First-principles data

Q: What does optB86b-vdW give for Te substituting for S (site 4 of 4) in W2SnS4Se2 (P1) (1 in 16) (remark: doubtful: it includes the strain energy of another functional's geometry)?
A: The substitutional energy is 0.9 eV.

Q: What does HSE06 hybrid DFT give for tin incorporated on the lutetium sublattice (Sn_Lu) in thortveitite-type Lu₂Si₂O₇ (on 1 of 6 sublattice sites)?
A: The substitutional energy is 7.4 eV.

Q: What does DFT (PBEsol) give for sulfur incorporated on the arsenic sublattice (S_As) (site 2 of 2) in In₇As₂Sb₅ (P1) (on 1 of 4 sublattice sites) (remark: doubtful)?
A: The substitutional energy is -0.3 eV.

Q: What does r2SCAN meta-GGA give for Pt substituting for Ir in IrSb (P63/mmc) (1 in 24)?
A: The substitutional energy is -0.5 eV.

Q: What does HSE06 hybrid DFT give for copper incorporated on the nickel sublattice (Cu_Ni) in ZrNiSi₂ (Cmcm) (on 1 of 8 sublattice sites)?
A: The substitutional energy is 1.7 eV.

Q: What does AM05 give for Hg substituting for Cu in Cu2MnGeS4 (I-42m) (1 in 8) (remark: doubtful: it includes the strain energy of another functional's geometry)?
A: The substitutional energy is 0.6 eV.

Q: What does r2SCAN+SOC give for indium incorporated on the gallium sublattice (In_Ga) (site 3 of 4) in Ga₆PSb₅ (Pmm2) (on 1 of 24 sublattice sites) (remark: doubtful: it includes the strain energy of another functional's geometry)?
A: The substitutional energy is 0.2 eV.

Q: What does PET-OMat-S (machine-learned potential) give for copper incorporated on the platinum sublattice (Cu_Pt) (6-fold site) in Pt₃Se₄ (I4₁/amd) (on 1 of 12 sublattice sites)?
A: The substitutional energy is 0.7 eV.

Task: estimate the DFT-LDA result for selenium incorporated on the nitrogen sublattice (Se_N) in 2H-AlN (on 1 of 24 sublattice sites) (remark: doubtful: it includes the strain energy of another functional's geometry).
Answer: substitutional energy 6.6 eV

Task: estimate the rVV10 result for titanium incorporated on the tantalum sublattice (Ti_Ta) (site 1 of 2) in monoclinic TaTe₂ (C2/m) (on 1 of 9 sublattice sites).
Answer: substitutional energy -0.8 eV

Q: What does DFT (PBEsol) give for oxygen incorporated on the nitrogen sublattice (O_N) in LaNiN (P4₂/mmc) (on 1 of 8 sublattice sites)?
A: The substitutional energy is -2.0 eV.

Q: What does r2SCAN meta-GGA give for yttrium incorporated on the scandium sublattice (Y_Sc) (site 2 of 2) in ScInGaN₃ (P3m1) (on 1 of 6 sublattice sites)?
A: The substitutional energy is 0.7 eV.

Q: What does r2SCAN meta-GGA give for iodine incorporated on the tellurium sublattice (I_Te) in Sc₁₀Sb₃Te₃ (P6̄2m) (on 1 of 6 sublattice sites)?
A: The substitutional energy is 1.6 eV.

Q: What does r2SCAN meta-GGA give for Ga substituting for Co in L12 TaCo3 (Pm-3m) (1 in 24)?
A: The substitutional energy is -0.3 eV.

Task: estimate the HSE06 hybrid DFT result for bismuth incorporated on the phosphorus sublattice (Bi_P) in Ru₂As₃P (Pm) (on 1 of 4 sublattice sites).
Answer: substitutional energy 1.9 eV

Q: What does SOGGA give for germanium incorporated on the gallium sublattice (Ge_Ga) in Cu₂InGaTe₄ (I4̄2m) (on 1 of 4 sublattice sites) (remark: doubtful: it includes the strain energy of another functional's geometry)?
A: The substitutional energy is 1.1 eV.